Calculated properties

| Formula | Symmetry | Case | Theory | Remark | Result |
|---|---|---|---|---|---|
| Na2H4AlO4Cl | P4/nmm | neutral Al vacancy (V(Al)), 48 atoms/cell | PBEsol | - | total magnetic moment per cell 1 μB; maximum site-projected spin moment 0.336 μB |
| sillimanite (Al2SiO5) | - | Zn incorporated on the Si sublattice (Zn(Si)), 1-in-4 replacement | r²SCAN | - | total magnetic moment per cell 2 μB; maximum site-projected spin moment 0.745 μB |
| Sc2CoSnO6 | R3 | neutral Sc-on-Co antisite, 40-atom cell | PBEsol | - | total magnetic moment per cell 8 μB; maximum site-projected spin moment 2.324 μB |
| LaLi3At6 | C2 | neutral La antisite on the Li site (La(Li)) (site 2 of 3), 30 atoms/cell | PBEsol | - | total magnetic moment per cell 2 μB; maximum site-projected spin moment 0.482 μB |
| BiNiLaBaO6 | Cm | Mo incorporated on the Bi sublattice (Mo(Bi)), 1-in-4 replacement | PBEsol+U | doubtful: the moment doesn't fit the electron count, so bands are partly filled on this k-mesh | total magnetic moment per cell 7.132 μB; maximum site-projected spin moment 1.689 μB |
| M'-TaYO4 | P2/c | Nb incorporated on the Y sublattice (Nb(Y)), 1-in-4 replacement | r²SCAN | - | total magnetic moment per cell 2 μB |
| Ni3Fr2S4 | Fmmm | neutral Ni vacancy (V(Ni)) (site 1 of 2), 36 atoms/cell | r2SCAN+rVV10 | - | total magnetic moment per cell 2 μB; maximum site-projected spin moment 0.218 μB |
| ordered W0.5Mo0.5S0.5Se1.5 | P-6m2 | Nb incorporated on the Mo sublattice (Nb(Mo)), 1-in-6 replacement | rVV10 | doubtful | total magnetic moment per cell 0.198 μB; maximum site-projected spin moment 0.048 μB |
| α-Na2Cr2O7 | P-1 | Cl substituting for O (site 1 of 7), 1 in 28 | PBEsol | doubtful: it relaxed to a cell whose proportions differ from the given one's by over 8% | total magnetic moment per cell 1 μB; maximum site-projected spin moment 0.653 μB |
| monoclinic ZnAs2 | - | Co incorporated on the Zn sublattice (Co(Zn)) (site 1 of 2), 1-in-8 replacement | PBEsol | doubtful: the moment doesn't fit the electron count, so bands are partly filled on this k-mesh | total magnetic moment per cell 1.824 μB; maximum site-projected spin moment 1.268 μB |
| ZrSnS3Se | Pmn21 | neutral Zr interstitial, 24-atom cell | rVV10 | doubtful | total magnetic moment per cell 0.357 μB; maximum site-projected spin moment 0.042 μB |
| Hf2Ba3O7 | I4/mmm | Lu incorporated on the Hf sublattice (Lu(Hf)), 1-in-4 replacement | HSE06 | doubtful | total magnetic moment per cell 1 μB |
| HfO2 | P42/nmc | Ir incorporated on the Hf sublattice (Ir(Hf)), 1-in-8 replacement | LDA+U | - | total magnetic moment per cell 1 μB; maximum site-projected spin moment 0.656 μB |
| Ba5Cr5O14 | P-3m1 | Mo substituting for Cr (site 3 of 3), 1 in 5 | r2SCAN+rVV10 | not the ground state; doubtful: the run may have ended in a false, metastable or unconverged electronic or spin state | total magnetic moment per cell 12 μB |
| Nb2Cu3O8 | P-1 | Zn incorporated on the Nb sublattice (Zn(Nb)), 1-in-4 replacement | r2SCAN+D3(BJ)-ATM | not the ground state | total magnetic moment per cell 3 μB; maximum site-projected spin moment 0.668 μB |
| B1 PbSe | - | Ta incorporated on the Pb sublattice (Ta(Pb)), 1-in-16 replacement | MS-PBEl | doubtful: the moment doesn't fit the electron count, so bands are partly filled on this k-mesh | total magnetic moment per cell 2.001 μB; maximum site-projected spin moment 1.230 μB |